Calculated properties

When K2BaMgBi2 (Pmc21) is calculated with HSE06, the computed minimum direct energy gap is 0.55 eV. When rhombohedral silver thioantimonite (R3) is calculated with HSE06, the computed minimum direct energy gap is 2.31 eV. We ran r2SCAN on triclinic lithium thallium aluminum fluoride Li₃Tl₂Al₂F₁₁ (P1) and found that its computed minimum direct energy gap is 4.09 eV. We ran PBE on monoclinic cesium gadolinium sulfide Cs₅GdS₄ (C2/c) and found that its computed minimum direct energy gap is 2.06 eV. We ran HSE06 on beta-zinc pyrovanadate and found that its computed minimum direct energy gap is 3.74 eV. We ran HSE06 on monoclinic BaB₂S₄ (Cc) and found that its computed minimum direct energy gap is 3.77 eV. When PtTeCl (Pnma) is calculated with HSEsol, the computed minimum direct energy gap is 1.20 eV, the computed fundamental gap including spin–orbit effects is 1.04 eV, the mass density is 7.99 g cm⁻³ and the energy above the convex hull of competing phases is 77 meV atom⁻¹. We ran HSE06 on Cs3AgTe2 (R-3m) and found that its computed minimum direct energy gap is 3.02 eV. We ran HSE06 on IrTeBr (R3m) and found that its computed minimum direct energy gap is 2.36 eV. We ran HSE06 on COS (R3m) and found that its computed minimum direct energy gap is 6.16 eV. Experimentally, RbI (rocksalt, Fm-3m) has a band gap of 6.0 eV (80 K, direct, Γ15(3/2)-Γ1 interband threshold, optical absorption). We ran HSE06 on cubic rubidium iodide (F-43m) and found that its computed minimum direct energy gap is 4.78 eV. When orthorhombic Y₃Si₂O₈Cl (Pnma) is calculated with HSE06, the computed minimum direct energy gap is 6.47 eV.